amorphous In-Ga oxide (In:Ga = 1:5), Ga atom (bonded to 5 O; 3.26 Å from the defect) at interstitial H (charge -1; as a hydroxyl; nearest metals Ga at 2.5 Å, In at 2.7 Å, Ga at 2.7 Å, Ga at 2.9 Å and Ga at 2.9 Å) by LAK on r²SCAN geometries (remark: such values missed their lab check; a learned potential made the glass; metals trap two of the electrons, and in HSE06 such forms are almost never as stable as charge +1) -> nuclear quadrupole coupling constant C_Q of ⁷¹Ga 8.8 MHz